{"compound": "amorphous InGaZnO4 (cooled at 3 K/ps)", "system": "H atom (neighbours In at 1.89 Å (which has 5 O), In at 2.04 Å (5 O); nearest O at 2.42 and 2.49 Å) at interstitial H (charge -1; as H on metal; nearest metals In at 1.9 Å, In at 2.0 Å, Ga at 2.7 Å, Ga at 2.8 Å and Zn at 3.0 Å)", "method": "LAK on r2SCAN geometries", "remark": "such values missed their lab check, which had only other elements; a learned potential made the glass; usually not the lowest form at this charge", "nuclear quadrupole coupling constant C_Q of ²H [MHz]": 0.036, "EFG asymmetry parameter η": 0.66}